DFT results

1. wurtzite aluminum nitride, nitrogen interstitial adjacent to a nitrogen interstitial: HSE06 net spin moment (charge +2) 0 μB, net spin moment (charge +1) 1 μB, net spin moment (charge 0) 0 μB, net spin moment (charge -1) 1 μB, net spin moment (charge -2) 0 μB